compound & system & functional & energy of the slab's highest occupied state with respect to vacuum prior to reaction [eV] & vacuum-referenced LUMO level of the slab prior to the reaction [eV] & Δμz per cell at the TS relative to the surface before reaction (z along the outward normal) [e Å] \\
\hline
SiO2(101) (α-cristobalite, 4.9 single silanols/nm²) & reaction O-WF5* + AcOH → O-WF4(OAc)* + HF (co-reactant's ligand exchange; following O-H* + WF6 → O-WF5* + HF; the grafted W is bonded to one O of the surface), slab area 1.63 nm² per cell & r2SCAN+rVV10 & -8.51 & -5.16 & 0.29 \\